First-principles data

formula	symmetry	case	functional	result
ZnAlPS	R3m	-	r2SCAN	cell length a 3.843 angstrom; c 18.75 angstrom; density 3.228 g/cm³; average nearest-neighbor distance ⟨dNN⟩ 2.317 angstrom; shortest S nearest-neighbour distance 2.304 angstrom; maximum distance from S to its first-shell neighbors 2.381 angstrom
scheelite-type barium tungstate	I41/a	pressurized to 6 GPa	r2SCAN	volumetric strain -7.672 %
Cu2CdGeS2Se2	Fmm2	(001)-plane biaxial strain: -3.6%	CAM-B3LYP	computed VBM–CBM gap 3.95 eV
WMo2S2Se4	Cm	-	B3LYP	computed VBM–CBM gap 1.90 eV